First-principles data

tetragonal LaNaTe4 (P4/nbm) by r2SCAN+rVV10 => volume 32.3 Å³/atom
CdBrF (Pmmn) by r2SCAN+rVV10 => formation energy -1.73 eV/atom
zincblende manganous oxide by r2SCAN+U => magnetic moment 0.00 μB/atom
trigonal PtCo7 (P-3m1) by r2SCAN => formation energy -0.02 eV/atom
tetragonal FeCoCsO4 (I-4) by r2SCAN+rVV10 => volume 19.3 Å³/atom
monoclinic SnAg2K2Se4 (P2/c) by HSE06 => computed least direct gap 1.79 eV
tetragonal Mo2FeO4 (I4_1/amd) by r2SCAN+U => formation energy -1.80 eV/atom
rhombohedral CrFeF6 (R-3), start: r²SCAN by G0W0@r2SCAN => band gap by G0W0 from r2SCAN 3.71 eV, least direct gap within one spin by G0W0 from r2SCAN 3.75 eV, splitting of the conduction edge between the spins by G0W0 from r2SCAN 2.31 eV, splitting of the valence edge between the spins by G0W0 from r2SCAN 1.66 eV